Computed values

N2* on Si-precovered Mo(110), 16.9 Si nm⁻², 1.12 nm² cell by RPBE//rev-vdW-DF2 (remark: the same calculation in rev-vdW-DF2 missed its lab check on clean surfaces; it binds differently on the clean surface) → change in adsorption energy from the clean surface (positive if weaker) 0.83 eV